With transition-state theory on HSE06-D3(BJ)//r2SCAN+rVV10, we obtain for the reaction O-H* + Ru(dmbd)(CO)3 → O-Ru(CO)3(dmbd·H)* (Ru(dmbd)(CO)3 = tricarbonyl(2,3-dimethylbutadiene)ruthenium) at a full inhibitor layer of (dimethylamino)trimethylsilane (bound by SiMe3(NMe2) + H* → SiC3H9* + C2H7N; 0.7 per nm²) on methylated amorphous SiO2 with 2.8 Si-CH3/nm² and 1.4 OH/nm² (model of SiOCH) (1.45 nm² cell, gas at 10 Pa) (remark: not checked against measurements; an unconfirmed saddle; one patch of a glass that a learned potential made; the slab may have a lower form; with estimated vibrations) a log10 of the rate constant from the adsorbed state in s⁻¹ at 250 °C of -6.3.
Calculations on the reaction O-H* + Ru(tmm)(CO)3 → O-Ru(CO)3(tmm·H)* (Ru(tmm)(CO)3 = tricarbonyl(trimethylenemethane)ruthenium) at a full inhibitor layer of aniline (bound by aniline + OH* → C6H6N* + H2O; 4.5 per nm²), less one molecule per cell, on amorphous Al2O3 with 7.2 OH per nm² (1.11 nm² cell, gas at 10 Pa) with transition-state theory on ωB97M-V//r2SCAN+rVV10 (remark: not checked against measurements; a surface atom is drawn up, over an unknown barrier; from a constrained structure, not a true saddle; one patch of a glass that a learned potential made; the slab has a lower form; with estimated vibrations) yield a log10 of the rate constant from the adsorbed state in s⁻¹ at 250 °C of -23.5.
Calculations on the reaction [C5H14NSi]* + Hf(NEtMe)4 → NEtMe* + [C5H14NSi]Hf(NEtMe)3* (Hf(NEtMe)4 = tetrakis(ethylmethylamido)hafnium) at a full inhibitor layer of (dimethylamino)trimethylsilane (bound by SiMe3(NMe2) → SiC5H14N* + ½ H2; 2.0 per nm²) on W(110) (clean surface) (1.48 nm² cell, gas at 10 Pa) with transition-state theory on rev-vdW-DF2//r2SCAN+rVV10 (remark: not checked against measurements; from a constrained structure, not a true saddle; its electronic state is in doubt; with estimated vibrations) yield a log10 of the rate constant from the adsorbed state in s⁻¹ at 250 °C of -14.5.
Calculations on the reaction Hf(NMe2)4 → C8H23HfN4* + H* (by C-H scission; Hf(NMe2)4 = tetrakis(dimethylamido)hafnium) at a full inhibitor layer of butylphosphonic acid (bound by BuPO3H2 → PC4H10O3* + ½ H2; 5.9 per nm²) on Mo(110) (clean surface) (1.54 nm² cell, gas at 10 Pa) with transition-state theory on optB88-vdW//r2SCAN+rVV10 (remark: not checked against measurements; a surface atom is drawn up, over an unknown barrier; from a constrained structure, not a true saddle; its electronic state is in doubt; the inhibitors move aside, over an unknown barrier; with estimated vibrations) yield a log10 of the rate constant from the adsorbed state in s⁻¹ at 250 °C of -84.5.
With transition-state theory on ωB97M-V//r2SCAN+rVV10, we obtain for the reaction [CHO2]* + HfCl4 → Cl* + [CHO2]HfCl3* at a full inhibitor layer of HCOOH (bound by HCOOH + OH* → CHO2* + H2O; 6.7 per nm²), less one molecule per cell, on amorphous HfO2 film surface with an areal OH density of 6.7/nm² (1.19 nm² cell, gas at 10 Pa) (remark: not checked against measurements; from a constrained structure, not a true saddle; one patch of a glass that a learned potential made; with estimated vibrations) a log10 of the rate constant from the adsorbed state in s⁻¹ at 250 °C of 10.3.
Calculations on the reaction [C2H5O]* + Hf(NMe2)4 → NMe2* + [C2H5O]Hf(NMe2)3 (Hf(NMe2)4 = tetrakis(dimethylamido)hafnium) at a full inhibitor layer of ethanol (bound by EtOH + OH* → C2H5O* + H2O; 3.4 per nm²), less one molecule per cell, on amorphous MoO3 with 4.1 OH/nm² (model of the native oxide on Mo) (1.46 nm² cell, gas at 10 Pa) with transition-state theory on rev-vdW-DF2//r2SCAN+rVV10 (remark: not checked against measurements; a higher saddle may lie on the way; a structure isn't fully relaxed; from a constrained structure, not a true saddle; its electronic state is in doubt; one patch of a glass that a learned potential made; with estimated vibrations) yield a log10 of the rate constant from the adsorbed state in s⁻¹ at 250 °C of 9.7.
Calculations on the reaction [C4H9O3P]H* + Ru(EtCp)2 → [C4H9O3P]Ru(EtCp)* + EtCpH (Ru(EtCp)2 = bis(ethylcyclopentadienyl)ruthenium) at a full inhibitor layer of butylphosphonic acid (bound by BuPO3H2 + OH* → PC4H10O3* + H2O; 1.4 per nm²) on amorphous WO3 surface bearing 4.1 OH groups per square nanometer, a model of the native oxide on W metal (1.46 nm² cell, gas at 10 Pa) with transition-state theory on HSE06-D3(BJ)//r2SCAN+rVV10 (remark: not checked against measurements; its electronic state is in doubt; may be too low, as electrons probably enter the slab's coarsely sampled conduction band; one patch of a glass that a learned potential made; with estimated vibrations) yield a log10 of the rate constant from the adsorbed state in s⁻¹ at 250 °C of -16.0.
Calculations on the reaction C3H9Si* + H2 → C3H10Si + H* at a full inhibitor layer of (dimethylamino)trimethylsilane (bound by SiMe3(NMe2) + H* → SiC3H9* + C2H7N; 3.0 per nm²) on hydroxylated ZrO2(-111) in the monoclinic phase, with 4.5 bridging OH/nm² (1.33 nm² cell, gas at 10 Pa) with transition-state theory on ωB97M-V//r2SCAN+rVV10 (remark: r2SCAN+rVV10 missed its lab check on layers' densities and losses; with estimated vibrations) yield a log10 of the rate constant from the adsorbed state in s⁻¹ at 250 °C of -12.0.
With transition-state theory on rev-vdW-DF2//r2SCAN+rVV10, we obtain for the reaction [C6H17N2Si]* + Ru(dmbd)(CO)3 → [C6H17N2Si]Ru(dmbd)(CO)2* + CO (Ru(dmbd)(CO)3 = tricarbonyl(2,3-dimethylbutadiene)ruthenium) at a full inhibitor layer of bis(dimethylamino)dimethylsilane (bound by SiMe2(NMe2)2 → SiC6H17N2* + ½ H2; 1.9 per nm²) on Ru(0001) (clean surface) (1.57 nm² cell, gas at 10 Pa) (remark: not checked against measurements; an unconfirmed saddle; with estimated vibrations) a log10 of the rate constant from the adsorbed state in s⁻¹ at 250 °C of -3.4.
With transition-state theory on rev-vdW-DF2//r2SCAN+rVV10, we obtain for the reaction RuO4 → RuO4* (in which the surface's Si-N bond parts) at a full inhibitor layer of pivalic acid (bound by tBuCOOH + NH2* → C5H9O2* + NH3; 3.4 per nm²), less one molecule per cell, on a-Si3N4 with 4.3 NH2/nm² and 4.3 NH/nm² (1.16 nm² cell, gas at 10 Pa) (remark: not checked against measurements; from a constrained structure, not a true saddle; its edge-sharing tetrahedra may be unusually reactive; one patch of a glass that a learned potential made; the slab has a lower form; with estimated vibrations) a log10 of the rate constant from the adsorbed state in s⁻¹ at 250 °C of -50.5.
With transition-state theory on rev-vdW-DF2//r2SCAN+rVV10, we obtain for the reaction HfCp(OMe)3 → Hf(C5H5)(OMe)2* + OMe* (HfCp(OMe)3 = (cyclopentadienyl)trimethoxohafnium) on Cu(111) (clean surface) (0.88 nm² cell, gas at 10 Pa) (remark: this method missed its lab check on sticking probabilities; crowded by its periodic images) a log10 of the rate constant from the adsorbed state in s⁻¹ at 250 °C of 6.1.
Calculations on the reaction PH2(tBu) → PH2* + tBu* (opening one of the surface's Si-Si bonds; PH2(tBu) = (tert-butyl)phosphine) on H-passivated Si(100)-2×1 with each dimer atom bonded to one H (1.18 nm² cell, gas at 10 Pa) with transition-state theory on HSE06-D3(BJ)//r2SCAN+rVV10 (remark: r2SCAN+rVV10 missed its lab check on sticking probabilities; with estimated vibrations) yield a log10 of the rate constant from the adsorbed state in s⁻¹ at 250 °C of -8.2.
Calculations on the reaction O-[C3H9Si]* + Ru(EtCp)2 → O-Ru(EtCp)* + [C3H9Si]EtCp (Ru(EtCp)2 = bis(ethylcyclopentadienyl)ruthenium) at a full inhibitor layer of (dimethylamino)trimethylsilane (bound by SiMe3(NMe2) + H* → SiC3H9* + C2H7N; 2.5 per nm²) on disordered RuO2 layer on Ru(0001), with 3.8 OH per nm² (a model of ruthenium's native oxide) (1.57 nm² cell, gas at 10 Pa) with transition-state theory on optB88-vdW//r2SCAN+rVV10 (remark: not checked against measurements; from a constrained structure, not a true saddle; its electronic state is in doubt; one patch of a glass that a learned potential made; with estimated vibrations) yield a log10 of the rate constant from the adsorbed state in s⁻¹ at 250 °C of -29.1.
With transition-state theory on ωB97M-V//r2SCAN+rVV10, we obtain for the reaction O-H* + Hf(NMe2)4 → O-Hf(NMe2)3* + HNMe2 (Hf(NMe2)4 = tetrakis(dimethylamido)hafnium) at a full inhibitor layer of butanethiol (bound by BuSH + OH* → C4H9S* + H2O; 3.1 per nm²) on amorphous Ta2O5 with 4.7 OH per nm² (1.27 nm² cell, gas at 10 Pa) (remark: not checked against measurements; from a constrained structure, not a true saddle; one patch of a glass that a learned potential made; the slab has a lower form; with estimated vibrations) a log10 of the rate constant from the adsorbed state in s⁻¹ at 250 °C of 3.3.
With transition-state theory on optB88-vdW//r2SCAN+rVV10, we obtain for the reaction [C6H5N]H* + MoF6 → [C6H5N]MoF5* + HF at a full inhibitor layer of aniline (bound by aniline → C6H6N* + ½ H2; 4.5 per nm²) on clean TiN (100) facet (1.78 nm² cell, gas at 10 Pa) (remark: not checked against measurements; from a constrained structure, not a true saddle; the adsorbed precursor is ionized, so this holds only at about one per cell; the top may be a constrained point on the way into the layer; with estimated vibrations) a log10 of the rate constant from the adsorbed state in s⁻¹ at 400 °C of -1.0.